According to DFT-r2SCAN, Ni₅SiAs in #123 (fixed Ni₅GaAs cell) has a mean nearest-neighbour distance of 2.391 angstrom and an average nearest-neighbor distance at the 12-coordinate Si site of 2.486 angstrom. According to MACE-MPA-0 (machine-learned potential), chalcopyrite copper gallium ditelluride (-0.75% axial strain in the [001] direction) (remark: without LO-TO splitting) has an ω_max(Γ) of 192 cm-1. At the PET-OMAD-S (machine-learned potential) level, PdBaAs in #187 shows an average volume per atom of 25.4 Å³ per atom. According to DFT-HSE06, Cs2Li3At5 in C2/m (+1.2% biaxial strain in the (100) plane) (remark: without LO-TO splitting) has an ω_max(Γ) of 282 cm-1.